DFT results

We ran r2SCAN+rVV10 on Ni(001) deposited on Zr-ended SrZrO$_3$(101) (remark: this method failed a lab check: a work of adhesion's change between two substrates) and found that its work of separation is 1.64 J/m², its work of adhesion (at most twice the metal's surface energy) is 1.64 J/m² and its contact angle is 116 degrees. We ran r2SCAN+rVV10 with HSE06 band edges on Sc$_2$O$_3$(110) [Ia-3] covered by Nb(110) [Im-3m] (remark: this method failed a lab check: a barrier's change between two metals on one substrate) and found that its electron barrier is 1.43 eV and its hole barrier is 4.25 eV. We ran r2SCAN+rVV10 on the Sb$_2$Te(0001) [P-3m1]/BiVO$_4$(010) [Pbcn] interface and found that its shortest distance across is 3.00 Å and its interface dipole is -0.704 eV. We ran r2SCAN+rVV10 with HSE06 band edges on Pm-3m SrTiO3(110) on P63mc InN(11-20), fit 2 and found that its valence offset (film less substrate) is -1.41 eV and its conduction offset (film less substrate) is 1.24 eV. When Fm-3m Al(110) on P-62m CaP(10-10) is calculated with r2SCAN+rVV10 (remark: this method failed a lab check: work of separation), the work of separation is 1.67 J/m². We ran r2SCAN+rVV10 on the V(111) [Im-3m]/SrMg$_2$N$_2$(0001) [P-3m1] interface (remark: this method failed a lab check: work of separation) and found that its work of separation is 2.55 J/m². We ran G0W0 with spin-orbit coupling on Cd$_4$OS$_3$ (space group Pmn2$_1$, No. 31) and found that its calculated band gap is 1.9 eV. We ran r2SCAN+rVV10 on the CdS(111)A [F-43m]/MgI$_2$(0001) [P-3m1] interface and found that its work of separation is 0.282 J/m², its shortest distance across is 3.34 Å and its interface dipole is 0.564 eV. We ran r²SCAN on ordered Mg$_{0.5}$Hg$_{0.5}$Se (space group I-42d, No. 122) and found that its shear modulus is 15 GPa and its Young's modulus is 42 GPa. We ran r2SCAN+rVV10 on P21/c CaTiSiO5(100) on P63mc CdSe(10-10) and found that its work of separation is 0.524 J/m², its shortest distance across is 2.24 Å and its interface dipole is -0.552 eV. When the BiITe/PtSe$_2$ vdW heterojunction is calculated with r2SCAN+rVV10, the binding energy is 13.3 meV/Å², the spacing is 3.52 Å and the interface dipole is -0.110 eV. We ran r2SCAN+rVV10 on Fd-3m TiW(100) [bcc (100)] on P4/mbm KAlF4(001) and found that its shortest distance across is 3.26 Å and its interface dipole is 1.17 eV. We ran r²SCAN on zircon-type ScAsO4 (space group I41/amd) and found that its net magnetic moment is 0.0 μB/atom. We ran r2SCAN+rVV10 on the LaTaO$_4$(100) [P2$_1$/c]/ZnSnP$_2$(110) [I-42d] interface and found that its work of separation is 0.887 J/m², its shortest distance across is 2.10 Å and its interface dipole is -1.43 eV. When In$_2$GeSe (space group I-42d, No. 122) is calculated with derived from HSE06 and from an estimate of the branch point (r2SCAN+rVV10), the shifted height of the branch point above the conduction-band bottom is -0.018 eV. We ran r2SCAN+rVV10 with HSE06 band edges on BaSnO$_3$(100) [Pm-3m] covered by TaS$_2$(0001) [P6$_3$/mmc] (remark: this method failed a lab check: a barrier's change between two metals on one substrate) and found that its electron barrier is 1.67 eV and its hole barrier is 0.919 eV.